Simulation summary

| Formula | Space group | Case | Theory | Remark | Isotropic hyperfine constant a_iso of ¹³⁹La [MHz] | b(¹³⁹La) (A∥ = a_iso + 2b) [MHz] |
|---|---|---|---|---|---|---|
| hexagonal lanthana | P3̄m1 | complex of fluorine at the oxygen position and a lanthanum vacancy defect (FO–VLa), charge -3, spin 1/2, on the O site with 4 La at a mean 2.39 Å, about Cs symmetry, nucleus: La with 7 O at 2.35 to 2.80 Å, 3.76 Å from the atom with the most spin, mean of 2 alike | HSE06 | hardly checked against measurements for such a metal; the orbital term is left out, and may be large; the isotropic part lacks core polarization | -10.9 | 3.41 |